Formula & Case & Method & Remark & Result \\
\hline
amorphous InGaZnO_x (In/Ga/Zn molar ratio 1/3/2) & mean spectrum of 8 random O atoms, defect-free quenched configuration #2, spectral broadening 1 eV, measured ZnO peak used as the energy calibration standard & LAK with a full core hole on r²SCAN geometries & not checked against measurements; a learned potential made the glass & peak photoabsorption cross section in the single-peaked O K-edge spectrum 1.04 Mb \\
amorphous InGaZnO4 (cooled at 3 K/ps) & O atom (neighbours Ga at 1.88 Å (which has 4 O), Ga at 2.00 Å (3 O), Zn at 2.08 Å (4 O), Zn at 2.30 Å (4 O); 2.47 Å from the defect) at an O vacancy (charge 0; the missing O was bonded to 2 Ga and 2 Zn; nearest metals Ga at 1.5 Å, Zn at 1.8 Å, Zn at 1.9 Å, Ga at 2.4 Å and Zn at 3.5 Å), 1 eV broadening, energy scale calibrated to ZnO's measured peak & LAK with a full core hole on r²SCAN geometries & not checked against measurements; a learned potential made the glass & peak photoabsorption cross section in the single-peaked O K-edge spectrum 1.27 Mb \\
amorphous InGaZnO_x (In/Ga/Zn molar ratio 1/3/6) & mean spectrum of 32 random O atoms, pristine, broadened by 1 eV, energies aligned to the experimental peak of ZnO & r²SCAN with half a core hole & not checked against measurements; a learned potential made the glass & peak photoabsorption cross section in the single-peaked O K-edge spectrum 1.06 Mb \\
amorphous InGaZnO_x (In/Ga/Zn molar ratio 3/1/2) & O atom (neighbours Ga at 1.87 Å (which has 4 O), In at 2.17 Å (5 O), In at 2.17 Å (5 O); 2.91 Å from the defect) at an O vacancy (charge +2; the missing O was bonded to 1 In, 1 Ga and 2 Zn; nearest metals Zn at 2.3 Å, In at 2.7 Å, Zn at 2.7 Å, Ga at 2.9 Å and Ga at 3.3 Å), 1 eV broadening, energies calibrated against the measured ZnO peak & r²SCAN with a full core hole & not checked against measurements; a learned potential made the glass & X-ray absorption cross-section σ at O K-edge peak 1 of 2 1.02 Mb; σ_abs at O K-edge peak 2 of 2 0.92 Mb \\
amorphous InGaZnO_x (In/Ga/Zn molar ratio 4/2/3) & O atom (neighbours Ga at 1.93 Å (which has 5 O), Zn at 2.02 Å (5 O), In at 2.24 Å (6 O), In at 2.26 Å (6 O)), defect-free quenched configuration #2, spectral broadening 1 eV, measured ZnO peak used as the energy calibration standard & r²SCAN with a full core hole & not checked against measurements; a learned potential made the glass & X-ray absorption cross-section σ at O K-edge peak 1 of 2 0.99 Mb; σ_abs at O K-edge peak 2 of 2 0.88 Mb \\
In2O3 (amorphous) & O atom (neighbours In at 2.13 Å (which has 6 O), In at 2.15 Å (5 O), In at 2.18 Å (6 O), In at 2.43 Å (5 O); 3.04 Å from the defect) at an O vacancy (charge +2; the missing O was bonded to 3 In; nearest metals In at 2.1 Å, In at 2.5 Å, In at 3.3 Å, In at 3.4 Å and In at 3.5 Å), 1 eV broadening, energies calibrated against the measured ZnO peak & r²SCAN with half a core hole & not checked against measurements; a learned potential made the glass; includes a lasting rearrangement of the glass & X-ray absorption cross-section σ at O K-edge peak 1 of 3 1.10 Mb; σ_abs at O K-edge peak 2 of 3 1.02 Mb; O K-edge absorption cross section at the 3rd of 3 peaks 0.39 Mb \\
amorphous In-Ga-Zn oxide (In:Ga:Zn = 1:2:1) & O atom (neighbours Ga at 1.87 Å (which has 5 O), Zn at 1.97 Å (3 O), Zn at 2.04 Å (4 O), In at 2.40 Å (6 O); 2.4 Å from the defect) at an O vacancy (charge 0; the missing O was bonded to 1 Ga and 3 Zn; nearest metals Zn at 1.5 Å, Zn at 1.6 Å, Zn at 1.6 Å, Ga at 2.7 Å and In at 3.5 Å), 1 eV broadening, energy scale calibrated to ZnO's measured peak & r²SCAN with half a core hole & not checked against measurements; a learned potential made the glass & X-ray absorption cross-section σ at O K-edge peak 1 of 3 1.28 Mb; σ_abs at O K-edge peak 2 of 3 0.99 Mb; O K-edge absorption cross section at the 3rd of 3 peaks 0.70 Mb \\
amorphous In-Ga-O with In:Ga = 3:1 & O atom (neighbours Ga at 1.80 Å (which has 4 O), In at 2.16 Å (6 O), In at 2.18 Å (5 O); 2.98 Å from the defect) at an O vacancy (charge +2; the missing O was bonded to 2 In and 1 Ga; nearest metals In at 2.5 Å, In at 2.6 Å, Ga at 2.9 Å, Ga at 3.1 Å and In at 3.5 Å), 1 eV broadening, energies calibrated against the measured ZnO peak & r²SCAN with a full core hole & not checked against measurements; a learned potential made the glass & X-ray absorption cross-section σ at O K-edge peak 1 of 4 1.01 Mb; σ_abs at O K-edge peak 2 of 4 0.76 Mb; O K-edge absorption cross section at the 3rd of 4 peaks 0.72 Mb; maximum cross-section of the 4th of 4 peaks in the O K-edge absorption spectrum 0.74 Mb \\